Simulation summary

Task: estimate the DD-PBE0 on HSE06 geometries result for a complex of a niobium-on-zirconium substitution and a germanium-on-zirconium substitution in m-ZrO2 (charge 0, spin 1/2, about C1 symmetry, nucleus: Zr with 7 O at 2.05 to 2.28 Å, 3.65 Å from the atom with the most spin) (remark: not checked against measurements; this charge is never the stable one).
Answer: quadrupolar coupling constant of ⁹¹Zr -20.0 MHz